| compound | symmetry | system | theory | electron affinity [eV] |
|---|---|---|---|---|
| LuCuO2(10-11) surface | P63/mmc | terminated by a half layer of Lu over O, from the bulk band edges | hybrid DFT (HSE06) | 0.04 |
| Cu2HgSiSe3S(110) surface | Cm | terminated by a half layer of Hg over Se, from the bulk band edges | hybrid DFT (HSE06) | 4.15 |
| RbNa7Co2O6(110) surface | C2/m | terminated by a half layer of Rb over Na, from the bulk band edges | r2SCAN+U | 0.67 |
| orthorhombic Bi2Se3 | Pnma | (101) surface, ending in Se over Se, from the bulk band edges | hybrid DFT (HSE06) | 4.62 |